Simulation summary

When CsRbNa2S2 (space group P4mm) is calculated with vdW-DF2, the m_e* is 0.27 m_e.

We ran GGA-PBEsol on Ba2O7V2 (space group #12) (remark: doubtful) and found that its m_e* is 2.29 m_e.

When AsCdCl6Tl (space group #149) is calculated with r²SCAN, the m_e* is 1.46 m_e.

We ran r2SCAN+rVV10 on Bi2S4Sr (space group #166) and found that its m_e* is 0.31 m_e.